Simulation summary

bare molybdenum(110), reaction AlEt3 → AlEt2* + Et* (AlEt3 = triethylaluminium) at a full inhibitor layer of aniline (bound by aniline → C6H6N* + ½ H2; 2.6 per nm²), less one molecule per cell,, A = 1.54 nm² per cell by optB88-vdW//r²SCAN+rVV10 (remark: not checked against measurements; an unconfirmed saddle) => transition-state energy (relative to the separated reactants) -1.48 eV, activation barrier (from the adsorbed state) 0.40 eV, shift of the transition-state energy by the inhibitor (inhibited less uninhibited surface, each at its best site) 0.59 eV
a free-standing (011) film of 8 cation layers cut from polar orthorhombic (Pca21) ZrO2, polar axis c, with 1 HF taken up on each face per 38 Å² cell by one-shot HSE06 on r²SCAN+rVV10 orbitals and geometries (remark: not checked against measurements; includes the effect of the field from its faces' net charge; it may have no barrier to the lower form; only metastable) => excess energy per surface area (mean of both faces, relative to the crystal and free HF at 0 K) 0.566 J/m², energy relative to the bulk monoclinic (P21/c) phase and free HF at 0 K 229.5 meV per cation
gaseous Cu(NH2)(acac)⁻, anion of: (acetylacetonato)(amido)copper by ωB97M-V//ωB97X-D3(BJ) => ground-state spin multiplicity 1
1T-HfS2 (monolayer, free-standing), defect: F adatom by rev-vdW-DF2 (remark: the same atoms are lower as another defect; such values missed their lab check) => transition level above valence band (+1/-1) -0.15 eV, transition level below conduction band (+1/-1) 1.37 eV, transition level relative to the vacuum level (+1/-1) -6.67 eV
reaction cyclo[CH(SiH)CHCHCHCH]* → cyclo[CH(Si)CHCHCHCH]* + H* on Si-terminated ZrSi2(021) (axes c < a < b) by RPBE//rev-vdW-DF2 (remark: not checked against measurements) => reaction energy (each species adsorbed separately) -0.76 eV
electron-induced dipolar dissociation of gaseous SiClBr2 into Br⁻ and SiClBr⁺ by r²SCAN-D4//ωB97X-D3(BJ) (remark: not checked against measurements) => thermochemical threshold energy at 0 K 8.31 eV
α-Al2O3, vacancy on the O sublattice neighboring a Si substitutional on Al, spin-1/2 center with charge -2 and roughly C1 symmetry by DD-PBE0 on HSE06 geometries => net spin on all the Al atoms 0.11 electrons, net spin on all the O atoms 0.30 electrons, net spin on all the Si atoms 0.59 electrons
low-density a-InGaZnO4 (ρ = 5.24 g/cm³), O atom (bonded to 1 In and 2 Ga; 3.97 Å from the defect) at an O vacancy holding one H (charge -1; as H on metal; the missing O was bonded to 1 In and 2 Zn; nearest metals Zn at 1.9 Å, In at 2.4 Å, Zn at 2.8 Å, Ga at 3.2 Å and Ga at 3.4 Å) by DFT (r2SCAN) (remark: such values missed their lab check; a learned potential made the glass; metals trap two of the electrons, and in HSE06 such forms are almost never as stable as charge +1) => quadrupole coupling C_Q of ¹⁷O 5.38 MHz, field-gradient asymmetry η 0.43
dissociative ionization of gaseous Ru(CO)3(PH3) to Ru(CO)3⁺ + PH3 + 2e⁻ by electron impact by B2GP-PLYP-D3(BJ)//ωB97X-D3(BJ) (remark: not checked against measurements) => thermochemical threshold energy at 0 K 9.57 eV
GaN(11-20) clean surface, reaction Mg(C5H5)2(g) → MgC5H5* + C5H5* (dissociative adsorption; MgC5H5 goes to the Ga atom and C5H5 to the N atom) at two bonded surface atoms (bare Ga and bare N), A = 1.14 nm² per surface cell by HSE06-D3(BJ)//r²SCAN+rVV10 (remark: r2SCAN+rVV10 missed its lab check on barriers; a higher saddle may lie on the way; a lower path may exist; crowded by its periodic images; one fragment hasn't reached its own site; the saddle covers only a later part of the step; the saddle covers only part of the step) => activation barrier (from the start of the path) 1.27 eV, transition-state energy (relative to the separated reactants) -0.67 eV, reverse barrier 1.00 eV, overall barrier (largest rise from any state to a later one) 1.27 eV
amorphous indium gallium zinc oxide with an atomic ratio of In:Ga:Zn = 1:1:4, Zn atom (bonded to 4 O; 3.50 Å from the defect) at an O vacancy holding one H (charge -1; as H on metal; the missing O was bonded to 1 In and 2 Zn; nearest metals Zn at 1.9 Å, Zn at 1.9 Å, In at 2.5 Å, Zn at 3.0 Å and Ga at 3.1 Å) by DFT (r2SCAN) (remark: not checked against measurements; a learned potential made the glass; metals trap two of the electrons, and in HSE06 such forms are almost never as stable as charge +1; includes a lasting rearrangement of the glass; without the cell's charged background, about 0.2 eV higher per unit of positive charge; with the core hole its sign may differ) => initial-state Zn 1s binding-energy shift (relative to its element's mean in the defect-free film) 0.22 eV, initial-state Zn 1s binding-energy shift (relative to the same atom without the defect) 0.04 eV
low quartz (SiO2), P substitutional on Si, N↑ − N↓ equivalent to 0 μB at q = +1 and 1 μB at q = 0 by HSE06 + one-dimensional multiphonon theory (remark: one charge is never the lowest (negative U); such values missed their lab check badly, and real capture can be far faster) => direct multiphonon capture cross-section at 300 K (hole capture at charge 0) 4e-24 cm², direct multiphonon capture cross-section at 450 K (hole capture at charge 0) 4.1e-23 cm², direct multiphonon capture coefficient at 300 K (hole capture at charge 0) 2.3e-17 cm³/s, activation energy of the capture cross-section near 300 K (hole capture at charge 0) 0.12 eV
monoclinic HfO2 (#14), Li substitutional on Hf, N↑ − N↓ equivalent to 1 μB at q = -2 and 0 μB at q = -3 by HISS (remark: one charge is never the lowest (negative U); the host also self-traps holes; from an extrapolated curve; such barriers missed their lab check, and real ones can be far lower) => classical capture barrier from the configuration-coordinate curves (hole capture at charge -3) 0.05 eV
amorphous indium gallium zinc oxide with an atomic ratio of In:Ga:Zn = 2:1:1, O atom (bonded to 3 In and 1 Zn; 2.65 Å from the defect) at interstitial H (charge +1; as a hydroxyl; nearest metals Zn at 2.3 Å, In at 2.6 Å, In at 2.7 Å, In at 2.9 Å and In at 2.9 Å) by HSE06 on r²SCAN geometries (remark: such values missed their lab check; a learned potential made the glass) => quadrupole coupling C_Q of ¹⁷O -2.08 MHz
[Co(NO3)(H2O)5]+ in aqueous media, octahedral, quartet, ligand bound by 1 O; ligand, in any protonation state: nitrate by ωB97M-V/SMD//B3LYP-D4 with no outer waters => HOMO energy -10.348 eV, LUMO energy (may be a diffuse state) 0.422 eV, continuum solvation energy -426.8 kJ/mol, dipole moment (about the center of mass) 20.83 D
free pair of neutral aluminum and strontium atoms, collision treated classically, repulsive wall only, lowest state found, as a function of relative translational energy by scalar-relativistic CCSD(T) (remark: not checked against measurements) => momentum-transfer cross section (at 100 eV) 3.98 Å², momentum-transfer cross section (at 300 eV) 2.16 Å², momentum-transfer cross section (at 1000 eV) 1.03 Å², momentum-transfer cross section (at 3000 eV) 0.474 Å²
gaseous AsPhCl2, name: dichloro(phenyl)arsine by PBE0-D3(BJ)//ωB97X-D3(BJ) (remark: not checked against measurements) => vertical ionization energy 9.35 eV, adiabatic ionization energy 8.86 eV, vertical electron affinity 0.31 eV, adiabatic electron affinity 1.60 eV, anion vertical detachment energy 3.45 eV
Cu3AsSe4 (I-42m), r2SCAN structure by DFT (r2SCAN) => mean Fermi velocity 3.68 ×10⁵ m/s
free pair of neutral fluorine and chlorine atoms, lowest-lying state found, central collision (b = 0), energy in the centre-of-mass frame by scalar-relativistic Hartree-Fock (remark: not checked against measurements) => distance of closest approach (at 1000 eV) 0.3514 Å, distance of closest approach (at 3000 eV) 0.2156 Å
dissociation of adsorbed SiI3 into SiI2* and I* on Si-terminated C54 TiSi2(111) by harmonic transition-state theory on RPBE//rev-vdW-DF2 => log10 of the forward rate constant in s⁻¹ (200 °C) 12.1, log10 of the forward rate constant in s⁻¹ (300 °C) 12.2, log10 of the forward rate constant in s⁻¹ (400 °C) 12.2, log10 of the backward rate constant in s⁻¹ (300 °C, per site at unit coverages) 9.8
adsorbate-free Si(001)-(2x1), band of the antisymmetric Si-H stretch of SiH2 bonded to C and Ge (one mode per cell) at the reacting site after the step SiH3CH3(g) → SiH2CH3* + H* (at neighbouring atoms of two dimers in one row (bare Ge and bare Ge)), in-plane cell area of 2.4 nm² by DFT-PBEsol (remark: not checked against measurements; the product may have lower forms) => infrared intensity (per cell, field normal to the surface) 1.5 km/mol
one Ta atom on free-standing monolayer 1H-MoSe2 with a vacancy of one Mo and all its six Se neighbours, at the transition state for passing through by r²SCAN+rVV10 => distance from the sheet's mid-plane 0.09 Å, Bader charge of Ta 0.97 e, Hirshfeld moment of Ta 0.09 μB, net spin moment 1 μB, shortest Ta-Se distance 2.48 Å, shortest Ta-Mo distance 2.84 Å
indium phosphide InP (#216), vacancy-type Frank partial dislocation, partial with b = 1/3⟨111⟩ bounding a (111) stacking fault, ξ ∥ ⟨110⟩, lowest-energy core of those found, dipole supercell with cores 18 Å apart by DFT (r2SCAN) (remark: not checked against measurements) => smallest bond angle (at the P core) 72 degrees, largest bond angle (at the P core) 144 degrees, lowest change in an atom's Voronoi volume from the bulk (at the P core) -10.6 %, highest change in an atom's Voronoi volume from the bulk (at the P core) 16.6 %
interstitial H in a stack of amorphous SiO2 between TiN(001) electrodes with 1.7 more O per nm², 2.0 Å from the electrode's outer plane at interface 1, 8.6×10¹³ per cm² by hybrid DFT (HSE06) (remark: one site in one model; not checked against measurements) => formation energy at the electrode's Fermi level (against H2 molecules) -0.25 eV
the reaction CHNH2* → NH2* + CH* on Si-terminated NbSi2(10-12) by r²SCAN+rVV10//rev-vdW-DF2 (remark: not checked against measurements; the surface itself rearranges) => reaction energy (each species adsorbed separately) -1.52 eV
polar Pca2₁ phase of HfO2 with 6.25 cat.% Al and compensating vacancies on 1.56% of O sites, biaxially strained (-1%) (111) film, one Hf30Al2O63 special quasi-random supercell, monodomain state, direction 1 the long axis and direction 3 the polar axis, with P measured from fluorite by DFT-PBEsol (remark: not checked against measurements) => piezoelectric constant e33 -1.45 C/m², piezoelectric constant e31 -1.21 C/m², piezoelectric constant e32 -1.59 C/m², piezoelectric constant e15 -0.21 C/m², piezoelectric constant e24 0.86 C/m²
Co(0001), with a full layer of H in fcc hollows, band of the in-plane vibration of H bonded to three Co (mixed with the up-and-down vibration of H bonded to three Co; the highest in wavenumber of 4 such; 6 modes per cell), in-plane cell area of 0.8 nm² by r²SCAN+rVV10 (remark: such values missed their lab check in r2SCAN+rVV10) => harmonic wavenumber (intensity-weighted mean) 1175 cm-1, harmonic wavenumber with D in place of H 831 cm-1
gas-phase reaction Y(dmamp)3 → Y(dmamp)2 + dmamp, dmamp: 1-dimethylamino-2-methyl-2-propoxo by PBE0-D3(BJ) (remark: not checked against measurements; the functionals disagree widely) => bond dissociation enthalpy at 298 K 500.1 kJ/mol, reaction entropy at 298 K and 1 bar 229 J/(mol K)
germanium-doped Hf0.5Zr0.5O2 in the polar Pca2_1 phase, Ge on 6.25% of cation sites, (001) film, εxx = εyy = +2%, single SQS cell (Hf15Zr15Ge2O64), lowest unconstrained switching pathway found, 32 f.u. switched by r²SCAN+rVV10 (remark: not checked against measurements; the path passes a structure below both polar states; its saddle is one of uniform reversal) => switching barrier 0.8 meV per formula unit
amorphous indium gallium zinc oxide with an atomic ratio of In:Ga:Zn = 1:2:1, O atom (bonded to 1 In and 2 Ga at 1.85 to 2.10 Å) (the lower in coupling of 2 such), defect-free, melt-quenched sample 2 by HSE06 on r²SCAN geometries (remark: such values missed their lab check; a learned potential made the glass) => quadrupole coupling C_Q of ¹⁷O 4.51 MHz
amorphous indium gallium zinc oxide with an atomic ratio of In:Ga:Zn = 3:1:2, O atom (bonded to 2 In and 1 Ga; 3.86 Å from the defect) at interstitial H (charge +1; as a hydroxyl; nearest metals Zn at 2.5 Å, In at 2.5 Å, Zn at 2.7 Å, In at 2.8 Å and Ga at 3.5 Å) by DFT (r2SCAN) (remark: not checked against measurements; a learned potential made the glass; includes a lasting rearrangement of the glass; without the cell's charged background, about 0.2 eV higher per unit of positive charge; with the core hole its sign may differ) => initial-state O 1s binding-energy shift (relative to its element's mean in the defect-free film) 0.20 eV, initial-state O 1s binding-energy shift (relative to the same atom without the defect) 0.05 eV
beta-Ga2O3 (C2/m), interstitial N, charge +1, spin 1, about Cs symmetry by r²SCAN on HSE06 geometries => net spin on all the Ga atoms 0.10 electrons, net spin on all the N atoms 1.05 electrons, net spin on all the O atoms 0.85 electrons